First-principles data

| crystal | theory | remark | stretched Mo-C bond length in the TS geometry (bond breaking) [angstrom] | imaginary frequency of the transition state (magnitude, rigid slab) [1/cm] | net Bader charge of the adsorbate at the transition state [e] | change in forward activation energy on including zero-point energy [eV] |
|---|---|---|---|---|---|---|
| the reaction Mo(CH2CHCH2)Cp(CO)* → Mo(CH2CHCH2)(Cp)* + CO* on Mo(321) | rev-vdW-DF2 | the barrier may be too low, as DFT didn't follow the whole path | 3.17 | 67 | -2.80 | -0.02 |